First-principles data

Q: What does r²SCAN give for FePtNi₁₀ [C2/m] (uniaxially strained by -1.6% along [010])?
A: The magnetic moment is 0.9 μB per atom.